Simulation summary

Ba3MgO (space group Pm-3m, no. 221) (under biaxial strain of +1% in the (001) plane) was studied in HSE06, where its lowest optical phonon at the zone centre (negative if imaginary) equals -50.54 cm⁻¹.

ScRhCu2 (space group P4/mmm) was studied in PBEsol, where its lowest optical phonon at the zone centre (negative if imaginary) equals 159.3 cm⁻¹, its resistivity from phonons at 300 K (in the basal plane) equals 9.781 μΩ cm, its resistivity from phonons at 300 K (along c) equals 13.02 μΩ cm and its electrons' mean free path at 300 K equals 30.22 nm.